Computed values

| Formula | Case | Method | Remark | Result |
|---|---|---|---|---|
| thermal ALD of Co on Co(0001) from CoCp2, then H2O2 | doses: 10 Pa for 2 s then 100 Pa for 10 s, with 5 s purges | a mean-field microkinetic model on r2SCAN+rVV10//rev-vdW-DF2 (worse than guessing on published processes) | this model missed its lab check; the model has no sink for the precursor's carbon, so any that stays limits growth; self-limited growth | net growth per cycle (GPC) of Co at 400 °C 1.8 atoms/nm² |
| thermal ALD of CoSi on Co/Si-terminated CoSi(100) from CoCp2, then Si3H8 | doses: 10 Pa for 2 s then 100 Pa for 10 s, with 5 s purges | a mean-field microkinetic model on rev-vdW-DF2 (worse than guessing on published processes) | this model missed its lab check; growth from the precursor alone may be false; the model has no sink for the precursor's carbon, so any that stays limits growth; no growth of CoSi, with solid C favoured; that may be false, as this functional puts deposition too far uphill; not yet steady | net growth per cycle (GPC) of Co at 300 °C 0.00 atoms/nm²; net growth per cycle (GPC) of Si at 300 °C 0.0076 atoms/nm² |
| thermal-mode ALD of CoSi₂, step 1 Co₂(CO)₈, step 2 SiH₄, step 3 H₂, on the CoSi₂(110) growth surface with both Co and Si in the terminating layer | doses: 10 Pa for 2 s then 100 Pa for 10 s then 100 Pa for 10 s, with 5 s purges | a mean-field microkinetic model on RPBE//rev-vdW-DF2 (worse than guessing on published processes) | this model missed its lab check; growth from the precursor alone may be false; the model has no sink for the precursor's carbon, so any that stays limits growth; self-limited growth; the amount may depend on the film's assumed reach | net growth per cycle (GPC) of Co at 200 °C 24 atoms/nm²; net growth per cycle (GPC) of Si at 200 °C 48 atoms/nm²; net growth per cycle (GPC) of Co at 300 °C 29 atoms/nm²; net growth per cycle (GPC) of Si at 300 °C 58 atoms/nm²; net growth per cycle (GPC) of Co at 400 °C 28 atoms/nm²; net growth per cycle (GPC) of Si at 400 °C 56 atoms/nm² |